r²SCAN+rVV10 gives wurtzite BeO (stress-free, lowest unconstrained path found for polarization reversal in 48 formula units) a V‡ per cation site of 13.93 Å³, an axial ratio c/a at the transition state of 1.649 and a calculated VBM–CBM gap (at the transition state) of 8.03 eV.
r2SCAN meta-GGA predicts that Pb-substituted SnO2 (P42/mnm, 2.08% of the Sn sublattice, dopant concentration 5.7×10²⁰ cm⁻³) (periodic array of neutral dopants, at the undoped r2SCAN lattice) (remark: not checked against measurements) has a mean Δa/a_0 (free cell) of 0.102 %, a relative change in lattice parameter c on relaxing the cell of 0.123 %, a strain ⊥ c expected on cell optimisation of 0.092 %, a fractional lattice constant change divided by dopant number density of 1.77 Å³ and a calculated strain-induced band-gap shift (dopant lattice strain only) of -0.036 eV.
HISS gives Sn_In + F near the interface of amorphous HfO2 on amorphous In2O3 (3.0 Å into the amorphous In2O3 from interface 1) (remark: one site in one model; includes a wider rearrangement of the stack; not checked against measurements) an E_bind of F (isolated-atom reference, positive = stable against loss of the atom), same charge +2 with and without the atom of 3.52 eV, a binding energy of F relative to a free F atom (positive if bound), Fermi level at the VBM of amorphous In2O3 of 0.96 eV and a F binding energy with E_F at midgap of a-In2O3 (free-atom reference, positive = bound) of 2.44 eV.
BEEF-vdW on rev-vdW-DF2 geometries predicts that an ordered monolayer of the carboxylic acid C7H6O2 (R-COOH → RCOO* + H*, R = phenyl, H* on a surface anion) on bare hexagonal La2O3(0001) (4.99 molecules per nm², 2 per cell) (remark: not checked against measurements; includes a rearrangement of the surface) has a reaction energy per molecule relative to the uncoated surface and gas-phase molecules (negative = favorable) of -1.65 eV.
r2SCAN meta-GGA gives an O atom (bonded to 1 In and 3 Zn at 1.95 to 2.09 Å) in amorphous phase of In-Ga-Zn-O with 5:1:6 cation stoichiometry (defect-free, quenched sample 7) (remark: such values missed their lab check; a learned potential made the glass) a C_Q(¹⁷O) of 1.78 MHz and a quadrupolar asymmetry parameter η_Q of 0.88.
optB86b-vdW on r²SCAN geometries gives a substitutional Ir impurity in Ta (tantalum) (Im-3m, no. 229) (remark: not checked against measurements) a dissolution energy of Ir, referenced to bulk Ir of -1.78 eV.
r²SCAN ΔSCF on r²SCAN+rVV10 geometries predicts that an O atom (in C8H21HfO4; bonded to C and Hf; O-C 1.41 Å, O-Hf 1.94 Å; one of 2 alike) of reacted Hf(OEt)4 (turned into C8H21HfO4 (with H from the slab, on Ru)) on Ru(0001), with a full layer of H in fcc hollows (coverage 0.63 per nm²) (remark: its lab check passed, but had no case like this; other products may be lower) has an O 1s binding energy (referenced to the Fermi level, calibrated to one measured line) of 530.67 eV.
optB86b-vdW gives 1L-SnS2 on polar 1L-CuGaP2Se6 (√3×√3 on 1×1 cells, rotated by 30°, the polar layer strained to fit, as the polar layer's dipole switches from away from SnS2 to toward it) (remark: not checked against measurements; sensitive to the choice of valence shells) a ΔE/A of -1.08 meV Å⁻².
rev-vdW-DF2 predicts that Nb_6 cluster on the clean α-Al2O3(0001) surface (unreacted with the surface) (remark: the same calculation in r2SCAN+rVV10 missed its lab check; the flat form isn't level) has an energy difference between heaped or upright and flat-lying structures (former minus latter) of -0.20 eV.
r²SCAN molecular dynamics gives the recoil ejection of HfF from the surface of hydroxylated monoclinic HfO2(001), with 7.6 bridging OH per nm², then modified (added HF: 0.9 per nm²) (kick along the outward normal to the group HfF as a whole, which has 6 Hf-O bonds to the surface and whose Hf lies 1.90 Å below the highest atom, 1.06 nm² cell at 0 K, one trajectory after a recoil of 18.02 eV) (remark: may be off, as the trajectory didn't conserve energy well) a HfFO(OH)2 desorption angle, measured from the normal as it comes clear of 19 deg, an in-plane translational energy of HfFO(OH)2 on leaving the surface of 0.37 eV, an internal kinetic energy E_kin,int of HfFO(OH)2 on clearing the surface of 0.80 eV, a substrate kinetic energy as HfFO(OH)2 escapes from the surface of 2.54 eV and a maximum slab-atom displacement d_max as the HfFO(OH)2 clears the surface of 2.49 angstrom.
binary-encounter-Bethe (BEB) theory on G0W0 levels//ωB97X-D3(BJ) predicts that gaseous RuH(PF3)4 (name: hydridotetrakis(trifluorophosphine)ruthenium) (remark: not checked against measurements) has a maximum total ionisation cross section by electron impact of 29.1 Å² and an electron ionization (EI) cross-section peak energy of 104 eV.
r2SCAN meta-GGA gives an In atom (bonded to 5 O; 3.45 Å from the defect) at interstitial H (charge -1; as a hydroxyl; nearest metals In at 2.6 Å, In at 2.6 Å, In at 2.7 Å, In at 2.8 Å and In at 3.1 Å) in amorphous phase of In-Ga-Zn-O with 10:1:1 cation stoichiometry (remark: such values missed their lab check, which had only other elements; a learned potential made the glass; it may ionize in a larger cell; metals trap two of the electrons, and in HSE06 such forms are almost never as stable as charge +1) a ¹¹⁵In quadrupolar coupling constant C_Q of 247 MHz and a quadrupolar asymmetry parameter η_Q of 0.81.
harmonic transition-state theory on rev-vdW-DF2 gives the reaction RhCl(CO)2* → RhCl(CO)* + CO* on Rh(211) precovered with 10.3 B per nm² (1.07 nm² cell) (remark: this method missed its lab check on clean surfaces' barriers; it may split as it lands; may be too fast, as any rise to the separated fragments isn't counted) a log10 k_fwd (s⁻¹) at 200 °C of 10.7, a log10 k_fwd (s⁻¹) at 300 °C of 11.1 and a log10 k_fwd (s⁻¹) at 400 °C of 11.4.
ωB97M-V//ωB97X-D3(BJ) predicts that the gas-phase dissociative electron attachment e⁻ + SeCl(NHtBu) → Se(NHtBu)⁻ + Cl (remark: not checked against measurements) has a thermochemical threshold at 0 K of 1.18 eV.
PBEsol ΔSCF on r²SCAN+rVV10 geometries gives an N atom (bonded to 2 C and Hf; accepting an H bond from O; one of 3 alike) of intact adsorbed Hf(NMe2)4 on AlN(0001) surface with 3/4 of the topmost Al atoms terminated by OH and the remaining 1/4 by H2O (coverage 1.00 per nm²) (remark: its lab check passed, but had no case like this; the slab has an unscreened polarization field; the surface is metastable, as it has a lower form; the slab's own field lowers the top's lines by roughly 0.55 eV against the substrate's; at best metastable, as a reacted form is lower) a N 1s core-level binding energy (CLBE, from the surface's pre-adsorption vacuum level, aligned to one measured peak) of 402.75 eV and a N 1s CLS relative to the substrate component of 0.85 eV.
CCSD(T)//ωB97X-D3(BJ) gives the protolytic ligand substitution of In(CH3)3(g) with CH3CH(CH3)OH(g) that produces In(CH3CH(CH3)O)(CH3)2(g) and releases CH4(g) (remark: the same calculation in ωB97M-V missed its lab check on activation energies; its basis overbinds saddles with such heavy atoms, so the barrier is probably too low) an activation enthalpy at 298 K relative to the separated reactants on the singlet surface of 22.3 kJ mol⁻¹.
ωB97X-D3(BJ) gives gaseous Al(C2H5)2(OH) an electric dipole moment of 1.29 D.
r²SCAN+rVV10 on r²SCAN geometries gives an Ta atom dissolved interstitially in amorphous Si2N2O (mean over cells' lowest sites) (remark: not checked against measurements; a learned potential made the glass; the guest binds to a flaw of the glass in some cells) a (3+/2+) defect level above the top of the valence band of 0.13 eV, a (2+/+) defect level above the top of the valence band of 0.67 eV and a (+/0) defect level above the top of the valence band of 1.93 eV.
binary-encounter-Bethe (BEB) theory on G0W0 levels//ωB97X-D3(BJ) gives gaseous HOBr (name: hypobromous acid) (remark: not checked against measurements) a total EI cross section (100 eV) of 5.89 Å², a total EI cross section (200 eV) of 4.70 Å², a total EI cross section (500 eV) of 2.77 Å² and a total EI cross section (1000 eV) of 1.68 Å².
optB88-vdW//rev-vdW-DF2 predicts that the CH3N(CH3)CHC(CH2)O adsorbate on a Ni/Si-terminated NiSi(010) slab (bulk axes b < a < c) (remark: the same calculation in rev-vdW-DF2 missed its lab check) has an energy of formation from CH4(g), H2O(g), NH3(g) and H2(g) of 3.26 eV.
r2SCAN meta-GGA gives an O atom (bonded to 3 In and 1 Zn; 2.99 Å from the defect) at an O vacancy holding two H (charge 0; as two H on metals; the missing O was bonded to 2 In and 2 Zn; nearest metals Zn at 2.0 Å, In at 2.1 Å, Zn at 2.5 Å, In at 2.7 Å and In at 3.4 Å) in amorphous In-Zn oxide (In:Zn = 1:1) (remark: such values missed their lab check; a learned potential made the glass; the structure isn't a minimum in HSE06) a C_Q(¹⁷O) of 3.55 MHz and a quadrupolar asymmetry parameter η_Q of 0.76.
ωB97M-V/SMD//B3LYP-D4 with 12 explicit outer waters gives the aqueous half-reaction [VOF(H2O)4]⁺ + e⁻ ⇌ [VF(OH)2(H2O)3] (remark: the method's mean absolute error on like measurements is 0.19 V) a standard electrode potential vs SHE of 0.34 V.
r²SCAN+rVV10 on rev-vdW-DF2 geometries predicts that an ordered monolayer of the carboxylic acid C13H26O2 (R-COOH → RCOO* + H*, R = dodecyl, H* on a surface anion) on bare GeO2(110) in the rutile structure (remark: not checked against measurements; sensitive to the slab's thickness; a small difference, which magnifies errors; at one density or more, protons moved, so the layer isn't quite the equation's product) has an incremental reaction energy per added molecule (3.74 → 4.20 nm⁻², negative if exothermic) of -1.3 eV.
r2SCAN meta-GGA predicts that a Ga atom (neighbours O at 1.83, 1.84 and 1.86 Å; nearest metal Ga at 3.11 Å; 2.56 Å from the defect) with the most spin in its sphere at an O vacancy holding one H (charge 0; as H on metal; the missing O was bonded to 3 Ga; nearest metals Ga at 1.6 Å, Ga at 2.2 Å, Ga at 2.6 Å, Ga at 2.8 Å and Ga at 3.1 Å) in a-InGaO (In:Ga = 1:2) (remark: a learned potential made the glass; this form is never the stable one in HSE06) has a local s spin magnetization inside the PAW sphere of 0.073 electrons, an α minus β p-electron population in the atom's PAW sphere of 0.085 electrons and a d-orbital spin population in the atom's PAW sphere of 0.009 electrons.